First-principles data

| Formula | Case | Functional | Remark | Energy relative to the polar form [meV per 4-atom cell] |
|---|---|---|---|---|
| SnS-type monolayer SnS | in a form with no polar shift, on the polar form's lattice | r2SCAN+rVV10 | not checked against measurements | 124.56 |
| an SnS-type monolayer of GeS | at +2% strain along the armchair axis with the other axis held, in a form with the polar displacement turned along the zigzag axis, on the polar form's lattice | r2SCAN+rVV10 | not checked against measurements | 955.44 |
| an SnS-type monolayer of SnTe | in a form with no polar shift, on its own relaxed lattice | GGA-PBEsol | not checked against measurements; it has no polar well | 0.00 |
| monolayer GeSe in the SnS structure | strain: -1% biaxial, structure: nonpolar, lattice: as in the polar phase | r2SCAN+rVV10 | not checked against measurements; the gap closes away from the polar form, so it's sensitive to the k-mesh | 503.46 |
| monolayer SnSe in the SnS structure | at +2% strain along the zigzag axis with the other axis held, in a form with the cell's two metals shifted opposite ways, on the polar form's lattice | r2SCAN+rVV10 | not checked against measurements | 64.29 |